AgBaTe2S4 [No. 121] / r2SCAN+rVV10 / Ag-4d N(EF) per eV per Ag atom: 0.059 / Ba-5d N(EF) per eV per Ba atom: 0.020 / Te-5s N(EF) per eV per Te atom: 0.024 / Te-5p N(EF) per eV per Te atom: 0.60 / S-3p N(EF) per eV per S atom: 0.18
La7PS5 [No. 63] / r2SCAN+rVV10 / La-5d N(EF) per eV per La atom: 0.66 / La-4f N(EF) per eV per La atom: 0.12 / P-3p N(EF) per eV per P atom: 0.069 / S-3p N(EF) per eV per S atom: 0.046
RuLaB2 [No. 63] / r2SCAN / La-5d N(EF) per eV per La atom: 0.43 / La-4f N(EF) per eV per La atom: 0.088 / Ru-4d N(EF) per eV per Ru atom: 0.74 / B-2p N(EF) per eV per B atom: 0.13
La8As3Te4S [No. 166] / r2SCAN+rVV10 / La-5d N(EF) per eV per La atom: 0.61 / La-4f N(EF) per eV per La atom: 0.10 / As-4s N(EF) per eV per As atom: 0.002 / As-4p N(EF) per eV per As atom: 0.058 / Te-5s N(EF) per eV per Te atom: 0.002 / Te-5p N(EF) per eV per Te atom: 0.067